With MS-PBEl, we obtain for PrCuO₃ (R3̄c, #167) a magnetic moment of 0.4 μB per atom.